First-principles data

Compound, Symmetry, Case, Functional, Remark, Maximum zone-center phonon frequency (no LO-TO splitting) [cm^-1]
C3H3N3S3, "P-1, triclinic", at a pressure of 2 GPa, CHGNet 0.3.0+D3(BJ) (machine-learned potential), doubtful: it relaxed to a cell whose proportions differ from the given one's by over 8%; without LO-TO splitting, 2851
C10H10AuN2Se8, P-1, -, PET-OMAD-S+D3(BJ) (machine-learned potential), without LO-TO splitting, 3038